Ba2HfS4 (I4/mmm, No. 139) was studied in r2SCAN+rVV10, where its E_above_hull equals 1 meV atom⁻¹, its crystal binding energy relative to isolated atoms equals 5.61 eV per atom, its theoretical density equals 5.06 g/cc and its DFT+SOC formation energy equals -2.259 eV per atom. Within r2SCAN, Ba3Ag4In4 (C2/m) is found to have an ε_2^inter(0.5 eV) of 48, an ε_2^inter(0.75 eV) of 44, an ε_2^inter(1 eV) of 33, an ε_2^inter(1.25 eV) of 27, an ε_2^inter(1.5 eV) of 20 and an ε_2^inter(2 eV) of 9.0. Within r2SCAN, Ag8Al4Ga (Amm2, No. 38) is found to have a Bader partial charge averaged over Ag sites of -0.48 e, a Bader partial charge averaged over Ga sites of -0.03 e and a Bader partial charge averaged over Al sites of 0.96 e. Within r2SCAN+U+rVV10, Br2Cl5Cu2K3 (I4/mmm, No. 139) is found to have a Cl 3p orbital occupancy per atom of 5.6 and a barycentre of the filled part of the Cl 3p band referenced to the Fermi energy of -2.43 eV. Within r2SCAN+rVV10, Ba4ClIN2 (R-3m, No. 166) is found to have an E_above_hull of 2 meV atom⁻¹, a crystal binding energy relative to isolated atoms of 4.14 eV per atom, a theoretical density of 5.25 g/cc and a DFT+SOC formation energy of -1.483 eV per atom. ullmannite-type BiIrS was studied in r2SCAN, where its incompressibility equals 137 GPa. Tm2S3 (Ia-3) was studied in r2SCAN shifted to the HSE06 gap (remark: 4f levels left out), where its long-wavelength limit of the optical refractive index n_∞ equals 2.33, its ε_∞ equals 5.43, its refractive index at 589 nm equals 2.44, its ν_d equals 16, its absorption threshold for vertical transitions at α = 1 μm⁻¹ equals 3.89 eV and its theoretical blueshift of the absorption onset from the bandgap equals 0.71 eV. Within r2SCAN, InIrO6Sr2 (C2/m, No. 12) is found to have an E_above_hull of 11 meV atom⁻¹, a crystal binding energy relative to isolated atoms of 5.09 eV per atom, a theoretical density of 7.31 g/cc and a DFT+SOC formation energy of -2.085 eV per atom. antifluorite K2Se (Fm-3m, No. 225) was studied in r2SCAN+rVV10, where its ⟨V_Bader⟩(K) equals 24.6 Å³ and its ⟨V_Bader⟩(Se) equals 55.1 Å³. Within r2SCAN+rVV10, CCl18Tl4Zr6 (C2/m, No. 12) is found to have a minimum Zr–C interatomic distance of 2.28 Å, a minimum Zr–Cl interatomic distance of 2.52 Å and a minimum Tl–Cl interatomic distance of 3.04 Å. Within r2SCAN, Hf2Pd9Ti (P4/mmm, No. 123) is found to have a ρ × λ (worst axis) of 136 ×10⁻¹⁶ Ω m² and a transport spin polarisation of 2 %. C8H12ClCu (P-1, No. 2) was studied in r2SCAN+rVV10, where its abs(C_Q) for Cl equals 17.1 MHz and its highest ν_NQR(Cl) equals 8.59 MHz. C10H8Br2CuN2 (C2/c) was studied in r2SCAN+rVV10, where its Bader partial charge averaged over N sites equals -1.31 e, its Bader partial charge averaged over H sites equals 0.10 e, its Bader partial charge averaged over Cu sites equals 0.97 e, its Bader partial charge averaged over C sites equals 0.20 e and its Bader partial charge averaged over Br sites equals -0.58 e. Within r2SCAN, EuAu3 (Cmcm) is found to have a Eu 5d orbital occupancy per atom of 1.7, a barycentre of the filled part of the Eu 5d band referenced to the Fermi energy of -3.34 eV, a Eu 4f orbital occupancy per atom of 6.8, a barycentre of the filled part of the Eu 4f band referenced to the Fermi energy of -0.28 eV, an Au 5d orbital occupancy per atom of 9.7 and a barycentre of the filled part of the Au 5d band referenced to the Fermi energy of -4.33 eV. Within r2SCAN, As3O13Sr5 (P63/m, No. 176) is found to have a minimum As–O interatomic distance of 1.69 Å and a minimum Sr–O interatomic distance of 2.50 Å. C3H10N2TeZn (Pbcm, No. 57) was studied in r2SCAN+rVV10, where its E_above_hull equals 51 meV atom⁻¹, its crystal binding energy relative to isolated atoms equals 3.80 eV per atom, its theoretical density equals 2.54 g/cc and its DFT+SOC formation energy equals -0.258 eV per atom. F6Li2Rh (P42/mnm, No. 136) was studied in r2SCAN, where its ⟨V_Bader⟩(Li) equals 2.9 Å³, its ⟨V_Bader⟩(Rh) equals 10.4 Å³ and its ⟨V_Bader⟩(F) equals 13.3 Å³. Within r2SCAN, Cu2MgRuY4 (R-3m, No. 166) is found to have a reflectance (λ = 450 nm) of 48 %, a reflectance (λ = 550 nm) of 48 %, a reflectance (λ = 633 nm) of 50 % and a reflectance (λ = 650 nm) of 50 %. CrMn3Nb2 (R-3m, No. 166) was studied in r2SCAN (remark: metallic, and in good metals electrons carry most of the heat), where its Pugh's ratio B/G equals 1.26, its longitudinal sound velocity equals 5.86 km s⁻¹, its sound velocity v_T (shear mode) equals 3.64 km s⁻¹, its Debye velocity equals 4.01 km s⁻¹, its Debye temperature T_D equals 493 K and its minimum phonon thermal conductivity equals 1.2 W m-1 K-1. Within r2SCAN, AuBi2Zr6 (P-62m, No. 189) (remark: metallic, and in good metals electrons carry most of the heat) is found to have a Pugh's ratio B/G of 2.04, a longitudinal sound velocity of 4.50 km s⁻¹, a sound velocity v_T (shear mode) of 2.45 km s⁻¹, a Debye velocity of 2.73 km s⁻¹, a Debye temperature T_D of 286 K and a minimum phonon thermal conductivity of 0.64 W m-1 K-1. Al8CaCu4 (I4/mmm, No. 139) was studied in r2SCAN, where its theoretical electronic band gap equals 0.00 eV. In4GeSb2Te (I-42m) was studied in r2SCAN+rVV10, where its conduction-band effective mass equals 0.02 m_e. Within r2SCAN, ThNiSiH (P3m1) is found to have a D(E_F) of 0.42 per eV per atom. AlCoRuSi (Pmmm, No. 47) was studied in r2SCAN, where its Bader partial charge averaged over Co sites equals -0.86 e, its Bader partial charge averaged over Ru sites equals -1.78 e, its Bader partial charge averaged over Al sites equals 2.21 e and its Bader partial charge averaged over Si sites equals 0.43 e.